First-principles data

LAK on r2SCAN geometries predicts that an O atom (bonded to 1 In, 1 Ga and 1 Zn; 3.04 Å from the defect) at an O vacancy holding one H (charge +1; as H on metal; the missing O was bonded to 1 Ga and 2 Zn; nearest metals Ga at 1.9 Å, Zn at 2.0 Å, Zn at 2.8 Å, Zn at 3.0 Å and Zn at 3.3 Å) in amorphous In-Ga-Zn-O (In:Ga:Zn = 2:1:1) (remark: such values missed their lab check; a learned potential made the glass; the sign means little, as η is near 1) has a ¹⁷O C_Q of 3.39 MHz. LAK on r2SCAN geometries gives an O atom (bonded to 2 In and 1 Ga; 3.84 Å from the defect) at an O vacancy holding one H (charge -1; as H on metal; the missing O was bonded to 1 In, 1 Ga and 1 Zn; nearest metals Zn at 1.6 Å, Ga at 2.1 Å, In at 2.7 Å, In at 3.6 Å and In at 3.7 Å) in InGaZnO₄ (amorphous, low density, 5.24 g/cm³) (remark: such values missed their lab check; a learned potential made the glass; metals trap two of the electrons, and in HSE06 such forms are almost never as stable as charge +1; includes a lasting rearrangement of the glass) a ¹⁷O C_Q of 4.68 MHz. LAK on r2SCAN geometries predicts that an O atom (bonded to 4 In; 2.90 Å from the defect) at an O vacancy holding two H (charge +2; as one H on metal and a hydroxyl; the missing O was bonded to 3 In and 1 Zn; nearest metals Zn at 1.9 Å, In at 2.1 Å, In at 2.2 Å, In at 2.4 Å and In at 3.6 Å) in amorphous In-Ga-Zn-O (In:Ga:Zn = 4:1:1) (remark: such values missed their lab check; a learned potential made the glass) has a ¹⁷O C_Q of 1.34 MHz. DFT (r2SCAN) predicts that an O atom (bonded to 2 In and 1 Ga; 3.45 Å from the defect) at interstitial H (charge +1; as a hydroxyl; nearest metals Ga at 2.4 Å, In at 2.7 Å, In at 2.7 Å, Ga at 3.0 Å and Zn at 3.3 Å) in amorphous In-Ga-Zn-O (In:Ga:Zn = 1:3:2) (remark: such values missed their lab check; a learned potential made the glass; the sign means little, as η is near 1) has a ¹⁷O C_Q of 3.64 MHz and an EFG asymmetry parameter η of 0.94. HSE06 on r2SCAN geometries predicts that an O atom (bonded to 2 In and 1 Zn; to 3 In and 1 Zn without the defect; 1.71 Å from the defect) at interstitial H (charge +1; as a hydroxyl; nearest metals Zn at 2.3 Å, In at 2.6 Å, In at 2.6 Å, Zn at 2.6 Å and In at 3.0 Å) in amorphous In-Ga-Zn-O (In:Ga:Zn = 4:2:3) (remark: such values missed their lab check; a learned potential made the glass; the structure isn't a minimum in HSE06; includes a lasting rearrangement of the glass) has a ¹⁷O C_Q of 3.97 MHz.